Computed values

Formula & Symmetry & Case & Functional & Remark & Ionization potential [eV] & measured \\
\hline
Cd2Zn2S3Te & P3m1 & (11-20) surface, 6.1 Å film & PBEsol+D3 & - & 5.63 & - \\
Sb4Se3Te3 & C2/m, #12 & nanosheet, 1-layer slab & PBE+D3 & - & 4.91 & - \\
InGa2Se3 & Cm & sheet, 2 layers & HSE06@PBE & doubtful & 5.81 & - \\
(100) Ag3PS4 surface & Pmn21, #31 & 11.3-Å-thick slab & DFT-PBEsol & - & 5.61 & - \\
(110) Ge2N2O surface & Imm2, #44 & 11.8-Å-thick slab & DFT-HSE06 & - & 7.70 & - \\
(110) rock-salt LiCl surface & Fm-3m, #225 & 5.4-Å-thick slab & PBE+D3 & - & 5.95 & - \\
rhombohedral BiAlO3 & R3c & (11-20) surface, 10.7 Å film & DFT-PBEsol & - & 5.97 & - \\
(0001) alpha-quartz SiO2 surface & - & 7.4-Å-thick slab & DFT-PBE & - & 8.42 & SiO2 (amorphous): ionisation energy = 9.4 eV \\